Computed values

compound & symmetry & system & theory & remark & work function φ [eV] & expt. \\
\hline
TaW6 & - & (10-10) film, about 10 Å thick ({541} on the underlying cubic axes), with Nb for the outermost W & PBEsol & - & 4.32 & - \\
WTi$_{2}$SiC$_{4}$(11$\bar{2}$0) slab & P3m1, #156 & film thickness 8.1 Å & HSE06 & doubtful: this k-mesh is coarse for a metal & 3.91 & - \\
MgLaPdSi$_{2}$(100) slab & I$\bar{4}$m2, #119 & film thickness 12.5 Å & r2SCAN & - & 3.77 & - \\
BaNi$_{2}$Si(11$\bar{2}$0) slab & R$\bar{3}$m, #166 & film thickness 12.0 Å & r2SCAN & - & 2.67 & - \\
CoAg$_{3}$Cu$_{2}$(100) slab & C2/m, #12 & film thickness 8.2 Å & HSE06 & doubtful & 4.30 & - \\
PtAgBi$_{6}$(11$\bar{2}$0) slab & R$\bar{3}$, #148 & film thickness 7.0 Å & PBEsol & - & 3.99 & - \\
LaCoC & P21/c & (001) surface, 11.1 Å film & LDA & - & 2.98 & - \\
BaMgAg(100) slab & I4/mmm, #139 & film thickness 4.7 Å & HSE06 & - & 2.51 & - \\
MgNbRuAl & F-43m & (110) surface, 13.3 Å film & WC & - & 3.83 & - \\
Sc$_{3}$BC$_{3}$ & - & (110) thin film, about 12 Å thick, orientation given in the ordered crystal's axes, with magnesium in place of the outermost scandium & r2SCAN & - & 4.43 & - \\
HfTaNb & P3m1 & (11-20) surface, 7.0 Å film & r2SCAN & - & 4.67 & - \\
Ag$_{3}$Sn & - & (100) thin film, film thickness ca. 9 Å, Miller–Bravais indices {11-20} in the underlying hexagonal lattice & PBEsol & - & 4.34 & - \\
Pd$_{4}$Te(110) slab & P$\bar{4}$2$_{1}$c, #114 & film thickness 7.6 Å & HSE06 & - & 4.60 & - \\
Sc$_{2}$NiAs(010) slab & Amm2, #38 & film thickness 5.5 Å & r²SCAN+rVV10 & - & 3.94 & - \\
FeNi$_{4}$Al(100) slab & C2/m, #12 & film thickness 15.2 Å & r2SCAN & - & 4.39 & - \\
Hf$_{4}$In$_{2}$BN(10$\bar{1}$0) slab & P$\bar{3}$m1, #164 & film thickness 14.4 Å & PBEsol & - & 3.79 & - \\
IrCo(10$\bar{1}$0) slab & P$\bar{3}$m1, #164 & film thickness 4.6 Å & PBEsol & - & 5.27 & - \\
RhNi$_{2}$Al$_{3}$(110) slab & P4/mmm, #123 & film thickness 12.3 Å & r²SCAN+rVV10 & - & 4.94 & - \\
SrAg2In5 & Immm & (010) surface, 12.2 Å film & HSE06 & - & 4.00 & - \\
Zr$_{3}$O$_{2}$ & - & (10$\bar{1}$1) thin film, thickness of about 12 Å, with substitution of the outermost Zr by Ti & r2SCAN & - & 2.95 & - \\
Y$_{3}$Sc$_{7}$(110) slab & C2/m, #12 & film thickness 9.0 Å & SG4 & - & 2.95 & - \\
Mn2Ga5 & P4/mbm & (100) surface, 4.3 Å film & HSE06 & doubtful & 4.15 & - \\
HfNb2Si2 & P4/mbm & (100) surface, 13.6 Å film & PBEsol & - & 4.20 & - \\
Bi(10$\bar{1}$0) slab & P6$_{3}$/mmc, #194 & film thickness 9.3 Å & PBEsol+D3(BJ) & - & 3.81 & Bi (rhombohedral, R-3m): work function = 4.34 eV \\